## Sc₄NCl₆ (space group Pbam)
DFT-r2SCAN results
Fermi-level density of states: 0.39 per eV per atom

## Ni2VO3(PO4) (space group Cm)
DFT-HSE06 results
computed minimum direct energy gap: 3.80 eV

## Ti₉C₂N₄ (space group P-3c1)
DFT-r2SCAN results
average Bader volume per Ti atom: 10.7 Å³
average Bader volume per C atom: 13.9 Å³
average Bader volume per N atom: 11.8 Å³

## Sr2Ir4ZnSb3 (space group P-4m2)
DFT-r2SCAN results
interband ε_2 at 0.5 eV: 44
interband ε_2 at 0.75 eV: 37
interband ε_2 at 1 eV: 33
interband ε_2 at 1.25 eV: 25
interband ε_2 at 1.5 eV: 19
interband ε_2 at 2 eV: 18